Relaxed structures from a DFT study of Sn on Pd's site at the 1/2⟨110⟩ edge dislocation in Pd (Fm-3m)

They can include metastable forms and reference structures, such as a clean host or a free molecule. Learned potentials proposed many of the starting structures, and made any amorphous part.

The defect in the dipole's cell (Pd743Sn), relaxed in PBEsol with the first 506 atoms held:
744
Lattice="42.7653 0 0 0.0709 26.8455 2.3746 0 0 9.4982" pbc="T T T"
Pd 17.099 1.223 0.717
Pd 42.672 1.163 0.729
Pd 2.759 1.301 0.702
Pd 5.615 1.403 0.681
Pd 8.49 1.445 0.675
Pd 11.375 1.429 0.677
Pd 14.242 1.353 0.69
Pd 28.56 7.422 0.691
Pd 31.296 7.415 0.692
Pd 34.032 7.45 0.688
Pd 25.825 7.469 0.686
Pd 36.768 7.527 0.678
Pd 23.094 7.56 0.677
Pd 17.703 7.836 0.699
Pd 2.09 7.926 0.721
Pd 36.985 0.884 0.775
Pd 39.826 1.018 0.753
Pd 15.075 7.994 0.783
Pd 4.701 8.055 0.832
Pd 12.482 8.064 0.921
Pd 9.889 8.043 1.013
Pd 7.291 8.064 0.969
Pd 1.243 3.424 1.444
Pd 15.761 3.484 1.424
Pd 4.111 3.552 1.403
Pd 7.01 3.616 1.367
Pd 9.948 3.619 1.358
Pd 12.875 3.589 1.381
Pd 35.514 3.035 1.523
Pd 38.33 3.146 1.502
Pd 18.623 3.336 1.463
Pd 41.16 3.28 1.475
Pd 27.237 9.691 1.487
Pd 29.941 9.666 1.484
Pd 32.646 9.678 1.485
Pd 35.349 9.732 1.488
Pd 24.538 9.759 1.493
Pd 38.043 9.832 1.492
Pd 21.853 9.876 1.502
Pd 19.187 10.027 1.525
Pd 40.721 9.968 1.505
Pd 0.616 10.122 1.538
Pd 16.535 10.191 1.566
Pd 3.267 10.27 1.586
Pd 5.924 10.349 1.65
Pd 13.882 10.313 1.624
Pd 37.923 16.639 1.573
Pd 40.577 16.795 1.613
Pd 0.483 16.94 1.633
Pd 16.674 16.993 1.633
Pd 3.171 17.056 1.639
Pd 5.872 17.128 1.643
Pd 11.281 17.143 1.644
Pd 13.982 17.092 1.639
Pd 8.577 17.154 1.645
Pd 11.226 10.348 1.686
Pd 8.577 10.352 1.699
Pd 8.475 5.786 1.98
Pd 11.438 5.781 2
Pd 14.426 5.729 2.107
Pd 5.493 5.775 2.059
Pd 39.642 5.413 2.242
Pd 20.17 5.457 2.229
Pd 42.453 5.544 2.21
Pd 17.334 5.599 2.187
Pd 2.546 5.68 2.16
Pd 25.754 5.236 2.28
Pd 28.529 5.183 2.29
Pd 31.3 5.176 2.292
Pd 34.073 5.216 2.284
Pd 22.97 5.331 2.259
Pd 36.852 5.298 2.267
Pd 33.977 11.957 2.293
Pd 36.66 12.037 2.307
Pd 39.332 12.167 2.324
Pd 41.996 12.32 2.348
Pd 4.317 26.004 2.342
Pd 12.827 26.043 2.337
Pd 7.152 26.075 2.332
Pd 9.99 26.089 2.332
Pd 17.918 12.384 2.362
Pd 1.894 12.47 2.375
Pd 15.253 12.525 2.39
Pd 4.564 12.58 2.404
Pd 7.238 12.622 2.434
Pd 9.909 12.623 2.443
Pd 12.581 12.602 2.422
Pd 39.099 18.989 2.442
Pd 4.473 19.346 2.444
Pd 15.414 19.299 2.449
Pd 7.209 19.397 2.438
Pd 9.945 19.406 2.438
Pd 12.681 19.374 2.441
Pd 38.553 25.603 2.409
Pd 41.402 25.748 2.385
Pd 1.48 25.888 2.362
Pd 15.665 25.943 2.352
Pd 41.786 19.131 2.461
Pd 1.74 19.254 2.455
Pd 9.933 1.444 3.05
Pd 21.734 7.62 3.048
Pd 38.132 7.58 3.047
Pd 40.849 7.706 3.042
Pd 38.405 0.949 3.139
Pd 41.248 1.09 3.115
Pd 1.333 1.235 3.09
Pd 15.671 1.293 3.078
Pd 4.186 1.359 3.065
Pd 7.05 1.432 3.051
Pd 12.811 1.399 3.056
Pd 27.192 7.44 3.064
Pd 29.928 7.414 3.066
Pd 32.664 7.428 3.065
Pd 24.458 7.51 3.056
Pd 35.4 7.484 3.058
Pd 0.767 7.849 3.065
Pd 19.036 7.759 3.056
Pd 16.382 7.917 3.107
Pd 3.401 8 3.143
Pd 37.971 14.367 3.131
Pd 13.777 8.047 3.224
Pd 40.634 14.519 3.158
Pd 0.533 14.671 3.181
Pd 16.62 14.729 3.186
Pd 3.207 14.797 3.197
Pd 13.942 14.833 3.203
Pd 5.89 14.87 3.212
Pd 8.575 14.893 3.223
Pd 11.259 14.882 3.219
Pd 3.027 21.535 3.233
Pd 5.805 21.612 3.218
Pd 8.577 21.646 3.212
Pd 11.348 21.633 3.215
Pd 14.124 21.575 3.226
Pd 5.997 8.076 3.279
Pd 40.196 21.293 3.289
Pd 0.238 21.423 3.258
Pd 8.589 8.047 3.383
Pd 11.187 8.053 3.356
Pd 8.476 3.621 3.733
Pd 11.417 3.611 3.74
Pd 17.194 3.412 3.819
Pd 42.581 3.352 3.835
Pd 2.674 3.493 3.799
Pd 14.322 3.546 3.776
Pd 5.555 3.595 3.758
Pd 34.11 2.994 3.905
Pd 36.921 3.086 3.888
Pd 39.743 3.211 3.863
Pd 20.046 3.261 3.853
Pd 25.887 9.719 3.865
Pd 28.589 9.673 3.86
Pd 31.293 9.667 3.858
Pd 33.998 9.699 3.861
Pd 23.193 9.812 3.871
Pd 36.698 9.776 3.864
Pd 20.518 9.949 3.886
Pd 39.384 9.897 3.871
Pd 42.053 10.044 3.894
Pd 17.86 10.109 3.918
Pd 1.941 10.2 3.935
Pd 4.595 10.321 3.991
Pd 12.553 10.34 4.032
Pd 15.209 10.262 3.968
Pd 39.249 16.718 3.97
Pd 41.91 16.87 4
Pd 1.825 17.003 4.012
Pd 15.33 17.049 4.011
Pd 4.52 17.098 4.015
Pd 7.224 17.146 4.019
Pd 12.632 17.124 4.016
Pd 9.929 17.153 4.02
Pd 41.49 23.557 4.024
Pd 1.553 23.69 3.998
Pd 15.594 23.741 3.99
Pd 4.367 23.796 3.978
Pd 12.782 23.831 3.973
Pd 7.174 23.86 3.968
Pd 9.977 23.872 3.967
Pd 9.901 10.349 4.076
Pd 7.252 10.355 4.055
Pd 38.644 23.414 4.054
Pd 6.989 5.788 4.382
Pd 9.954 5.783 4.352
Pd 12.933 5.767 4.423
Pd 4.006 5.738 4.491
Pd 15.892 5.67 4.529
Pd 24.363 5.279 4.645
Pd 21.572 5.391 4.62
Pd 38.245 5.352 4.63
Pd 18.758 5.527 4.585
Pd 41.043 5.477 4.601
Pd 1.108 5.613 4.563
Pd 27.142 5.204 4.661
Pd 29.914 5.174 4.666
Pd 32.686 5.19 4.664
Pd 35.461 5.252 4.652
Pd 35.319 11.989 4.675
Pd 37.998 12.097 4.69
Pd 40.665 12.242 4.71
Pd 19.249 12.303 4.723
Pd 0.562 12.397 4.736
Pd 42.824 25.82 4.747
Pd 17.086 25.878 4.738
Pd 2.899 25.951 4.726
Pd 5.735 26.046 4.71
Pd 14.246 25.999 4.718
Pd 8.571 26.089 4.706
Pd 11.409 26.073 4.708
Pd 3.228 12.533 4.763
Pd 16.587 12.46 4.75
Pd 5.901 12.609 4.794
Pd 8.574 12.625 4.817
Pd 11.244 12.617 4.81
Pd 13.917 12.572 4.78
Pd 37.772 18.913 4.79
Pd 40.437 19.062 4.831
Pd 0.378 19.195 4.834
Pd 3.105 19.305 4.824
Pd 14.048 19.342 4.819
Pd 5.841 19.377 4.815
Pd 8.577 19.406 4.812
Pd 11.313 19.395 4.813
Pd 37.128 25.535 4.797
Pd 39.978 25.675 4.771
Pd 5.615 1.403 5.43
Pd 8.49 1.445 5.424
Pd 11.375 1.429 5.426
Pd 14.242 1.353 5.44
Pd 28.56 7.422 5.44
Pd 31.296 7.415 5.441
Pd 34.032 7.45 5.437
Pd 25.825 7.469 5.435
Pd 36.768 7.527 5.427
Pd 23.094 7.56 5.426
Pd 39.493 7.641 5.417
Pd 20.381 7.686 5.423
Pd 17.703 7.836 5.448
Pd 42.196 7.776 5.423
Pd 36.985 0.884 5.524
Pd 39.826 1.018 5.502
Pd 17.099 1.223 5.466
Pd 42.672 1.163 5.478
Pd 2.759 1.301 5.452
Pd 2.09 7.926 5.47
Pd 15.075 7.994 5.532
Pd 36.638 14.301 5.492
Pd 39.303 14.441 5.519
Pd 41.965 14.597 5.545
Pd 4.701 8.055 5.581
Pd 1.869 14.739 5.564
Pd 17.954 14.658 5.551
Pd 4.548 14.841 5.579
Pd 15.282 14.788 5.569
Pd 7.233 14.886 5.593
Pd 9.917 14.891 5.597
Pd 12.601 14.864 5.586
Pd 41.603 21.359 5.647
Pd 1.634 21.482 5.619
Pd 15.515 21.529 5.611
Pd 4.417 21.579 5.599
Pd 7.191 21.635 5.588
Pd 9.963 21.645 5.587
Pd 12.735 21.609 5.594
Pd 7.291 8.064 5.718
Pd 12.482 8.064 5.67
Pd 38.778 21.224 5.683
Pd 9.889 8.043 5.763
Pd 7.01 3.616 6.116
Pd 9.948 3.619 6.107
Pd 12.875 3.589 6.13
Pd 18.623 3.336 6.212
Pd 41.16 3.28 6.225
Pd 1.243 3.424 6.193
Pd 15.761 3.484 6.173
Pd 4.111 3.552 6.153
Pd 27.237 9.691 6.236
Pd 29.941 9.666 6.233
Pd 32.646 9.678 6.234
Pd 35.349 9.732 6.237
Pd 24.538 9.759 6.242
Pd 38.043 9.832 6.241
Pd 35.514 3.035 6.272
Pd 38.33 3.146 6.251
Pd 21.853 9.876 6.251
Pd 19.187 10.027 6.274
Pd 40.721 9.968 6.254
Pd 0.616 10.122 6.287
Pd 16.535 10.191 6.316
Pd 3.267 10.27 6.336
Pd 37.923 16.639 6.322
Pd 5.771 23.834 6.346
Pd 8.575 23.873 6.341
Pd 11.379 23.858 6.343
Pd 5.924 10.349 6.399
Pd 11.226 10.348 6.435
Pd 13.882 10.313 6.373
Pd 8.577 10.352 6.448
Pd 40.577 16.795 6.362
Pd 0.483 16.94 6.382
Pd 16.674 16.993 6.382
Pd 3.171 17.056 6.388
Pd 5.872 17.128 6.392
Pd 11.281 17.143 6.393
Pd 13.982 17.092 6.388
Pd 8.577 17.154 6.395
Pd 40.069 23.486 6.413
Pd 0.141 23.626 6.385
Pd 2.961 23.748 6.362
Pd 14.187 23.792 6.355
Pd 8.475 5.786 6.729
Pd 11.438 5.781 6.749
Pd 5.493 5.775 6.808
Pd 17.334 5.599 6.937
Pd 2.546 5.68 6.909
Pd 14.426 5.729 6.856
Pd 25.754 5.236 7.029
Pd 28.529 5.183 7.039
Pd 31.3 5.176 7.041
Pd 34.073 5.216 7.034
Pd 22.97 5.331 7.008
Pd 36.852 5.298 7.016
Pd 39.642 5.413 6.991
Pd 20.17 5.457 6.978
Pd 42.453 5.544 6.959
Pd 33.977 11.957 7.042
Pd 36.66 12.037 7.057
Pd 39.332 12.167 7.073
Pd 41.996 12.32 7.097
Pd 17.918 12.384 7.111
Pd 1.894 12.47 7.124
Pd 15.253 12.525 7.139
Pd 41.402 25.748 7.134
Pd 1.48 25.888 7.111
Pd 15.665 25.943 7.102
Pd 4.317 26.004 7.091
Pd 12.827 26.043 7.086
Pd 7.152 26.075 7.082
Pd 9.99 26.089 7.081
Pd 4.564 12.58 7.153
Pd 7.238 12.622 7.183
Pd 9.909 12.623 7.192
Pd 12.581 12.602 7.171
Pd 39.099 18.989 7.191
Pd 41.786 19.131 7.21
Pd 1.74 19.254 7.204
Pd 4.473 19.346 7.193
Pd 15.414 19.299 7.198
Pd 7.209 19.397 7.187
Pd 9.945 19.406 7.187
Pd 12.681 19.374 7.19
Pd 38.553 25.603 7.159
Pd 1.333 1.235 7.839
Pd 15.671 1.293 7.827
Pd 4.186 1.359 7.814
Pd 7.05 1.432 7.799
Pd 9.933 1.444 7.799
Pd 12.811 1.399 7.805
Pd 27.192 7.44 7.813
Pd 29.928 7.414 7.815
Pd 32.664 7.428 7.814
Pd 24.458 7.51 7.805
Pd 35.4 7.484 7.807
Pd 21.734 7.62 7.797
Pd 38.132 7.58 7.796
Pd 40.849 7.706 7.791
Pd 0.767 7.849 7.814
Pd 19.036 7.759 7.804
Pd 38.405 0.949 7.887
Pd 41.248 1.09 7.864
Pd 16.382 7.917 7.856
Pd 3.401 8 7.892
Pd 37.971 14.367 7.88
Pd 40.634 14.519 7.907
Pd 0.533 14.671 7.93
Pd 16.62 14.729 7.935
Pd 3.207 14.797 7.946
Pd 13.777 8.047 7.973
Pd 5.997 8.076 8.028
Pd 13.942 14.833 7.953
Pd 5.89 14.87 7.961
Pd 8.575 14.893 7.972
Pd 11.259 14.883 7.968
Pd 40.196 21.293 8.038
Pd 0.238 21.423 8.007
Pd 3.027 21.535 7.982
Pd 5.805 21.612 7.967
Pd 8.577 21.646 7.961
Pd 11.348 21.633 7.964
Pd 14.124 21.575 7.975
Pd 8.589 8.047 8.132
Pd 11.187 8.053 8.105
Pd 2.674 3.493 8.548
Pd 14.322 3.546 8.525
Pd 5.555 3.595 8.507
Pd 8.476 3.621 8.482
Pd 11.417 3.611 8.489
Pd 36.921 3.086 8.637
Pd 39.743 3.211 8.612
Pd 20.046 3.261 8.602
Pd 17.194 3.412 8.568
Pd 42.581 3.352 8.584
Pd 25.887 9.719 8.614
Pd 28.589 9.673 8.609
Pd 31.293 9.667 8.607
Pd 33.998 9.699 8.61
Pd 23.193 9.812 8.62
Pd 36.698 9.776 8.613
Pd 20.518 9.949 8.635
Pd 39.384 9.897 8.62
Pd 42.053 10.044 8.642
Pd 34.11 2.994 8.654
Pd 17.86 10.109 8.667
Pd 1.941 10.2 8.684
Pd 4.595 10.321 8.74
Pd 15.209 10.262 8.717
Pd 39.249 16.718 8.719
Pd 41.91 16.87 8.749
Pd 1.553 23.69 8.748
Pd 15.594 23.741 8.739
Pd 4.367 23.796 8.727
Pd 12.782 23.831 8.722
Pd 7.174 23.86 8.717
Pd 9.977 23.872 8.716
Pd 9.901 10.349 8.825
Pd 12.553 10.34 8.781
Pd 7.252 10.355 8.804
Pd 1.825 17.003 8.761
Pd 15.33 17.049 8.76
Pd 4.52 17.098 8.764
Pd 7.224 17.146 8.768
Pd 12.632 17.124 8.765
Pd 9.929 17.153 8.769
Pd 38.644 23.414 8.804
Pd 41.49 23.557 8.773
Pd 6.989 5.788 9.131
Pd 9.954 5.783 9.101
Pd 4.006 5.738 9.24
Pd 12.933 5.767 9.172
Pd 18.758 5.527 9.334
Pd 1.108 5.613 9.312
Pd 15.892 5.67 9.278
Pd 27.142 5.204 9.41
Pd 29.914 5.174 9.415
Pd 32.686 5.19 9.413
Pd 24.363 5.279 9.394
Pd 35.461 5.252 9.401
Pd 21.572 5.391 9.368
Pd 38.245 5.352 9.379
Pd 41.043 5.477 9.35
Pd 35.319 11.989 9.424
Pd 37.998 12.097 9.438
Pd 40.665 12.242 9.459
Pd 19.249 12.303 9.472
Pd 0.562 12.397 9.485
Pd 3.228 12.533 9.512
Pd 16.587 12.46 9.499
Pd 5.901 12.609 9.543
Pd 13.917 12.572 9.529
Pd 37.772 18.913 9.539
Pd 37.128 25.535 9.546
Pd 39.978 25.675 9.52
Pd 42.824 25.82 9.496
Pd 17.086 25.878 9.487
Pd 2.899 25.951 9.474
Pd 5.735 26.046 9.459
Pd 14.246 25.999 9.467
Pd 8.571 26.089 9.455
Pd 11.409 26.073 9.457
Pd 8.574 12.625 9.566
Pd 11.244 12.617 9.559
Pd 40.437 19.062 9.58
Pd 0.378 19.195 9.583
Pd 3.105 19.305 9.573
Pd 14.048 19.342 9.568
Pd 5.841 19.377 9.564
Pd 8.577 19.406 9.561
Pd 11.313 19.395 9.562
Pd 39.493 7.641 10.166
Pd 20.381 7.686 10.172
Pd 42.196 7.776 10.172
Pd 36.638 14.301 10.241
Pd 39.303 14.441 10.268
Pd 41.965 14.597 10.294
Pd 1.869 14.739 10.313
Pd 17.954 14.658 10.3
Pd 4.548 14.841 10.328
Pd 15.282 14.788 10.318
Pd 7.233 14.886 10.342
Pd 9.917 14.891 10.346
Pd 12.601 14.864 10.335
Pd 4.417 21.579 10.348
Pd 7.191 21.635 10.337
Pd 9.963 21.645 10.336
Pd 12.735 21.609 10.343
Pd 38.778 21.224 10.432
Pd 41.603 21.359 10.396
Pd 1.634 21.482 10.368
Pd 15.515 21.529 10.36
Pd 0.141 23.626 11.134
Pd 2.961 23.748 11.111
Pd 5.771 23.834 11.095
Pd 14.187 23.792 11.104
Pd 8.575 23.873 11.09
Pd 11.379 23.858 11.092
Pd 40.069 23.486 11.162
Pd 19.95 1.073 0.744
Pd 28.48 0.745 0.792
Pd 31.323 0.744 0.799
Pd 25.638 0.811 0.783
Pd 34.154 0.786 0.793
Pd 22.794 0.934 0.769
Pd 29.904 2.949 1.536
Pd 27.1 2.982 1.529
Pd 32.709 2.969 1.536
Pd 24.289 3.067 1.515
Pd 21.464 3.192 1.493
Pd 24.652 16.532 1.534
Pd 27.311 16.469 1.468
Pd 32.614 16.459 1.458
Pd 35.271 16.508 1.52
Pd 22.002 16.688 1.582
Pd 19.346 16.853 1.615
Pd 28.684 18.751 2.149
Pd 31.277 18.758 2.137
Pd 33.864 18.743 2.249
Pd 28.608 11.932 2.286
Pd 31.293 11.927 2.283
Pd 25.925 11.976 2.301
Pd 23.246 12.074 2.317
Pd 20.579 12.222 2.336
Pd 26.074 18.758 2.262
Pd 36.46 18.837 2.375
Pd 23.467 18.877 2.389
Pd 20.822 19.044 2.445
Pd 27.08 25.415 2.445
Pd 24.21 25.521 2.428
Pd 35.704 25.476 2.436
Pd 21.36 25.656 2.4
Pd 18.509 25.806 2.375
Pd 18.132 19.185 2.456
Pd 29.974 25.389 2.455
Pd 32.848 25.401 2.453
Pd 21.375 0.998 3.131
Pd 18.525 1.149 3.106
Pd 27.285 14.208 3.082
Pd 29.957 14.192 3.062
Pd 32.628 14.198 3.074
Pd 35.303 14.25 3.103
Pd 24.612 14.276 3.114
Pd 21.946 14.415 3.14
Pd 29.897 0.732 3.169
Pd 27.059 0.771 3.159
Pd 32.736 0.754 3.172
Pd 35.57 0.829 3.16
Pd 24.22 0.863 3.15
Pd 19.286 14.579 3.165
Pd 16.907 21.475 3.249
Pd 22.542 21.204 3.316
Pd 37.349 21.156 3.335
Pd 19.705 21.348 3.278
Pd 25.467 21.078 3.41
Pd 34.425 21.052 3.427
Pd 28.486 21.034 3.519
Pd 31.451 21.031 3.515
Pd 28.637 16.465 3.818
Pd 31.286 16.463 3.812
Pd 25.696 3.018 3.898
Pd 28.502 2.958 3.908
Pd 31.306 2.95 3.911
Pd 22.879 3.124 3.879
Pd 25.982 16.488 3.878
Pd 33.941 16.474 3.864
Pd 23.327 16.606 3.935
Pd 36.597 16.566 3.923
Pd 20.677 16.774 3.975
Pd 18.013 16.927 4
Pd 21.262 23.468 4.042
Pd 18.418 23.615 4.015
Pd 27.025 23.225 4.13
Pd 29.968 23.201 4.144
Pd 32.895 23.21 4.132
Pd 24.123 23.322 4.081
Pd 35.782 23.283 4.095
Pd 29.971 18.775 4.497
Pd 32.565 18.747 4.557
Pd 27.372 18.752 4.57
Pd 27.267 11.948 4.667
Pd 29.951 11.926 4.656
Pd 32.635 11.936 4.661
Pd 24.584 12.017 4.684
Pd 21.912 12.144 4.7
Pd 24.778 18.804 4.704
Pd 35.156 18.775 4.692
Pd 22.157 18.965 4.798
Pd 19.484 19.117 4.829
Pd 16.776 19.246 4.828
Pd 28.523 25.387 4.819
Pd 31.408 25.382 4.828
Pd 34.277 25.429 4.822
Pd 25.646 25.455 4.809
Pd 22.786 25.583 4.788
Pd 19.934 25.731 4.762
Pd 28.622 14.196 5.443
Pd 31.293 14.192 5.439
Pd 28.477 0.743 5.54
Pd 31.315 0.735 5.544
Pd 25.64 0.81 5.532
Pd 34.151 0.785 5.542
Pd 22.801 0.926 5.515
Pd 19.952 1.072 5.493
Pd 25.948 14.231 5.475
Pd 33.966 14.216 5.462
Pd 23.278 14.34 5.502
Pd 20.616 14.497 5.527
Pd 18.305 21.414 5.636
Pd 23.983 21.131 5.725
Pd 35.898 21.095 5.748
Pd 21.119 21.276 5.669
Pd 26.982 21.045 5.851
Pd 29.979 21.034 5.904
Pd 32.931 21.032 5.856
Pd 21.465 3.189 6.241
Pd 27.311 16.469 6.218
Pd 29.961 16.465 6.182
Pd 32.612 16.462 6.208
Pd 29.904 2.947 6.284
Pd 27.1 2.981 6.279
Pd 32.708 2.967 6.283
Pd 24.289 3.066 6.264
Pd 24.653 16.537 6.284
Pd 35.27 16.509 6.27
Pd 22.002 16.69 6.331
Pd 19.347 16.853 6.364
Pd 37.216 23.344 6.448
Pd 22.689 23.39 6.434
Pd 19.837 23.542 6.403
Pd 17.004 23.681 6.376
Pd 28.494 23.203 6.507
Pd 31.436 23.202 6.516
Pd 34.343 23.236 6.49
Pd 25.567 23.256 6.472
Pd 28.667 18.765 6.891
Pd 31.267 18.762 6.887
Pd 28.609 11.932 7.035
Pd 31.293 11.925 7.031
Pd 33.858 18.744 6.998
Pd 26.076 18.756 7.005
Pd 25.925 11.975 7.05
Pd 23.246 12.072 7.066
Pd 20.579 12.221 7.085
Pd 36.458 18.837 7.123
Pd 23.473 18.882 7.135
Pd 21.361 25.654 7.15
Pd 18.509 25.806 7.124
Pd 20.826 19.043 7.193
Pd 18.133 19.184 7.204
Pd 27.081 25.416 7.185
Pd 29.962 25.375 7.199
Pd 32.844 25.397 7.201
Pd 24.218 25.51 7.173
Pd 35.703 25.476 7.185
Pd 27.286 14.21 7.831
Pd 29.959 14.187 7.81
Pd 32.629 14.198 7.823
Pd 29.898 0.734 7.919
Pd 27.058 0.767 7.913
Pd 32.736 0.755 7.919
Pd 35.569 0.83 7.909
Pd 24.22 0.865 7.9
Pd 21.376 0.998 7.879
Pd 18.526 1.149 7.854
Pd 35.303 14.249 7.852
Pd 24.611 14.274 7.863
Pd 21.945 14.414 7.888
Pd 19.285 14.578 7.914
Pd 19.705 21.347 8.026
Pd 16.907 21.475 7.997
Pd 22.538 21.201 8.067
Pd 37.35 21.156 8.082
Pd 25.456 21.068 8.153
Pd 34.425 21.051 8.174
Pd 28.499 21.038 8.265
Pd 31.454 21.03 8.266
Pd 25.696 3.018 8.647
Pd 22.879 3.125 8.628
Pd 25.981 16.492 8.626
Pd 28.637 16.464 8.568
Pd 31.286 16.459 8.56
Pd 33.941 16.474 8.613
Pd 28.502 2.958 8.657
Pd 31.306 2.952 8.659
Pd 23.324 16.601 8.682
Pd 36.598 16.566 8.672
Pd 20.674 16.773 8.724
Pd 18.012 16.926 8.749
Pd 24.121 23.32 8.824
Pd 35.783 23.282 8.844
Pd 21.26 23.467 8.794
Pd 18.418 23.615 8.764
Pd 27.023 23.228 8.853
Pd 29.973 23.207 8.89
Pd 32.895 23.21 8.883
Pd 29.968 18.766 9.244
Pd 32.566 18.744 9.307
Pd 27.361 18.772 9.317
Pd 27.267 11.949 9.416
Pd 29.951 11.924 9.405
Pd 32.635 11.935 9.41
Pd 24.584 12.016 9.433
Pd 21.911 12.142 9.449
Pd 35.157 18.775 9.44
Pd 24.762 18.791 9.454
Pd 22.148 18.963 9.549
Pd 22.788 25.581 9.536
Pd 19.934 25.731 9.512
Pd 19.479 19.116 9.577
Pd 16.774 19.245 9.576
Pd 28.522 25.389 9.572
Pd 31.409 25.384 9.577
Pd 34.277 25.43 9.57
Pd 25.646 25.455 9.558
Pd 25.948 14.235 10.221
Pd 28.622 14.195 10.191
Pd 31.293 14.189 10.188
Pd 33.966 14.215 10.211
Pd 23.276 14.336 10.251
Pd 20.616 14.497 10.276
Pd 21.107 21.277 10.419
Pd 18.3 21.414 10.386
Pd 23.961 21.126 10.466
Pd 35.902 21.095 10.496
Pd 30.006 21.031 10.649
Pd 32.945 21.033 10.603
Sn 26.995 21.067 10.605
Pd 29.963 16.46 10.928
Pd 17.003 23.682 11.125
Pd 34.347 23.237 11.24
Pd 25.561 23.261 11.222
Pd 37.217 23.345 11.197
Pd 22.689 23.393 11.184
Pd 19.834 23.544 11.152
Pd 28.503 23.212 11.262
Pd 31.439 23.207 11.268
